Computed values

r²SCAN+rVV10 predicts that initially bare β-Si3N4(10-10), after adsorbing 9.1 Cl per nm² (1.32 nm² cell) (remark: a rebuilt layer, which a real surface needn't reach; from a provisional projection) has a mean Cl-N ICOHP for added Cl bonded to 1 N of -7.61 eV and an ICOBI-derived mean bond order of Cl–N bonds formed by added Cl having 1 N in the first coordination shell of 0.95.